formula & symmetry & case & theory & result \\
\hline
Ta₃Mo₅ & Im3̄m & on the lattice of V3Mo5 & DFT (r2SCAN) & mean distance to the nearest neighbour 2.670 Å; mean distance from the Ta site to its 8 nearest neighbours 2.670 Å \\
InAlPSb & R3m & on the lattice of GaAlPSb & DFT (r2SCAN) & mean distance to the nearest neighbour 2.466 Å; mean distance from the In site to its 4 nearest neighbours 2.603 Å \\
Ta₂Nb₃Mn & R3̄m & - & DFT (r2SCAN) & mean distance to the nearest neighbour 2.695 Å; lattice constant a 5.442 Å; lattice constant c 12.09 Å; mean distance from the Nb site to its 6 nearest neighbours 2.665 Å \\
SrTiP2O8 & C2/m & on the lattice of SrHfP2O8 & DFT (r2SCAN) & mean distance to the nearest neighbour 1.658 Å; mean distance from the Ti site to its 6 nearest neighbours 1.963 Å \\
In3Al2N2P3 & R3m & +2.4% uniaxial strain along [1-100], other dimensions held & DFT (r2SCAN) & mean distance to the nearest neighbour 2.226 Å; shortest distance from Al to its first shell of neighbours 1.874 Å; longest distance from Al to its first shell of neighbours 2.367 Å \\
LaSi2Al2 & I4/mmm & on the lattice of LaGa2Al2 & DFT (r2SCAN) & mean distance to the nearest neighbour 2.722 Å; mean distance from the Si site to its 5 nearest neighbours 2.600 Å \\
Au2HgGeS2Te2 & C2 & on the lattice of Ag2HgGeS2Te2 & DFT-PBEsol & mean distance to the nearest neighbour 2.464 Å; mean distance from the Au site to its 4 nearest neighbours 2.611 Å \\
MoNiAl₂ & Fm3̄m & +3% biaxial strain in the (001) plane, other dimensions held & DFT-PBEsol & mean distance to the nearest neighbour 2.639 Å; shortest distance from Mo to its first shell of neighbours 2.639 Å; longest distance from Mo to its first shell of neighbours 2.639 Å \\
SrCaSb4 & P-1 & +1% biaxial strain in the (001) plane, other dimensions held & DFT (r2SCAN) & mean distance to the nearest neighbour 3.062 Å; shortest distance from Ca to its first shell of neighbours 3.340 Å; longest distance from Ca to its first shell of neighbours 4.229 Å \\
TaCoGe & P4/nmm & +1.5% uniaxial strain along [001], other dimensions held & DFT (r2SCAN) & mean distance to the nearest neighbour 2.476 Å; shortest distance from Ta to its first shell of neighbours 2.661 Å; longest distance from Ta to its first shell of neighbours 2.784 Å \\
Ti₄Pt₄In₂BiSb & I4̄ & +4.5% uniaxial strain along [110], other dimensions held & DFT (r2SCAN) & mean distance to the nearest neighbour 2.686 Å; shortest distance from Sb to its first shell of neighbours 2.689 Å; longest distance from Sb to its first shell of neighbours 2.715 Å \\
Pt₂Si & I4/mmm & +2.4% biaxial strain in the (100) plane, other dimensions held & DFT (r2SCAN) & mean distance to the nearest neighbour 2.497 Å; shortest distance from Si to its first shell of neighbours 2.497 Å; longest distance from Si to its first shell of neighbours 2.527 Å \\
K₂AcScSe₄ & P2/m & on the lattice of K2AcYSe4 & DFT (r2SCAN) & mean distance to the nearest neighbour 3.005 Å; mean distance from the Sc site to its 6 nearest neighbours 2.851 Å \\
In₃Li & Pm3̄m & on the lattice of In3Ga & DFT (r2SCAN) & mean distance to the nearest neighbour 3.243 Å; mean distance from the Li site to its 12 nearest neighbours 3.243 Å \\
Mo₂SnP & Pmn2₁ & on the lattice of Mo2AsP & DFT (r2SCAN) & mean distance to the nearest neighbour 2.470 Å; mean distance from the Sn site to its 8 nearest neighbours 2.717 Å \\
CsTlIn₂I₄ & P2/m & +1% uniaxial strain along [010], other dimensions held & DFT (r2SCAN) & mean distance to the nearest neighbour 3.545 Å; shortest distance from In to its first shell of neighbours 3.474 Å; longest distance from In to its first shell of neighbours 3.616 Å \\
Mg₃Y₆Al₂In & Immm & +1.5% shear strain between [010] and [001] & DFT (r2SCAN) & mean distance to the nearest neighbour 3.169 Å; shortest distance from Mg to its first shell of neighbours 3.162 Å; longest distance from Mg to its first shell of neighbours 3.256 Å \\
ZnS & R3m & +4.5% biaxial strain in the (0001) plane, other dimensions held & hybrid DFT (HSE06) & mean distance to the nearest neighbour 2.388 Å; shortest distance from S to its first shell of neighbours 2.387 Å; longest distance from S to its first shell of neighbours 2.433 Å \\
SrCu₂O₃ & Pmmn & -1.5% uniaxial strain along [001], other dimensions held & DFT-PBEsol & mean distance to the nearest neighbour 2.002 Å; shortest distance from Sr to its first shell of neighbours 2.596 Å; longest distance from Sr to its first shell of neighbours 2.605 Å \\
Sc₃NiAu₂ & P4/mmm & on the lattice of Sc3NiZn2 & DFT (r2SCAN) & mean distance to the nearest neighbour 2.807 Å; mean distance from the Au site to its 14 nearest neighbours 3.053 Å \\
SnCdS₂ & P3̄m1 & on the lattice of SnHgS2 & DFT (r2SCAN) & mean distance to the nearest neighbour 2.853 Å; mean distance from the Cd site to its 12 nearest neighbours 3.713 Å \\
CaPt₃B & P4mm & on the lattice of LaPt3B & DFT (r2SCAN) & mean distance to the nearest neighbour 2.309 Å; mean distance from the Ca site to its 16 nearest neighbours 3.172 Å \\
SnSb & R3m & on the lattice of BiSb & DFT-PBEsol & mean distance to the nearest neighbour 3.042 Å; mean distance from the Sn site to its 3 nearest neighbours 3.042 Å \\
Cs₂PbBr₆ & Fm3̄m & on the lattice of Cs2TiBr6 & hybrid DFT (HSE06) & mean distance to the nearest neighbour 2.958 Å; mean distance from the Pb site to its 6 nearest neighbours 2.696 Å \\
In2Al2N3Sb & Pm & +3% biaxial strain in the (100) plane, other dimensions held & DFT (r2SCAN) & mean distance to the nearest neighbour 2.067 Å; shortest distance from N to its first shell of neighbours 1.864 Å; longest distance from N to its first shell of neighbours 2.058 Å \\
Cd₂ScGe & P4/mmm & on the lattice of Mg2ScGe & DFT-PBEsol & mean distance to the nearest neighbour 2.927 Å; mean distance from the Cd site to its 12 nearest neighbours 3.000 Å \\
La₆MnZnN₂ & I4/mmm & +2.4% biaxial strain in the (110) plane, other dimensions held & DFT-PBEsol & mean distance to the nearest neighbour 2.619 Å; shortest distance from Zn to its first shell of neighbours 3.227 Å; longest distance from Zn to its first shell of neighbours 3.227 Å \\
Te₄As₃PI₄ & P3m1 & +2.4% uniaxial strain along [1-100], other dimensions held & r2SCAN+D3(BJ) & mean distance to the nearest neighbour 2.806 Å; shortest distance from P to its first shell of neighbours 2.640 Å; longest distance from P to its first shell of neighbours 2.657 Å \\
HfTiGe4 & Amm2 & +2.4% biaxial strain in the (001) plane, other dimensions held & DFT (r2SCAN) & mean distance to the nearest neighbour 2.690 Å; shortest distance from Ti to its first shell of neighbours 2.758 Å; longest distance from Ti to its first shell of neighbours 3.052 Å \\
Ba₂TlVO₆ & I4/m & on the lattice of Ba2TlNbO6 & DFT-PBEsol & mean distance to the nearest neighbour 2.129 Å; mean distance from the V site to its 6 nearest neighbours 1.908 Å \\
LiBeAs & P4/nmm & +3% biaxial strain in the (100) plane, other dimensions held & DFT-PBEsol & mean distance to the nearest neighbour 2.462 Å; shortest distance from As to its first shell of neighbours 2.320 Å; longest distance from As to its first shell of neighbours 2.367 Å \\
SnZrCl₆ & R3̄ & +1.6% uniaxial strain along [0001], other dimensions held & hybrid DFT (HSE06) & mean distance to the nearest neighbour 2.523 Å; shortest distance from Zr to its first shell of neighbours 2.474 Å; longest distance from Zr to its first shell of neighbours 2.474 Å \\